At the r²SCAN on HSE06 geometries level, Ni_{Ti} in rutile TiO2 (charge -2, spin 1, about D2h symmetry, nucleus: Ni with 6 O at 2.04 to 2.05 Å, part of the defect and with the most spin) (remark: transition-metal guests' couplings missed their lab check; much of the isotropic part may be the PAW potential's error; the orbital term is left out, and may be large) shows a ⁶¹Ni isotropic hyperfine coupling constant a_iso of 61.6 MHz.

According to HSE06 hybrid DFT, Ni_{Mg} in B1 MgO (charge +1, spin 1/2, about D4h symmetry, nucleus: Ni with 6 O at 1.94 to 2.13 Å, part of the defect and with the most spin) (remark: transition-metal guests' couplings missed their lab check; much of the isotropic part may be the PAW potential's error; the orbital term is left out, and may be large) has a ⁶¹Ni isotropic hyperfine coupling constant a_iso of 49.4 MHz.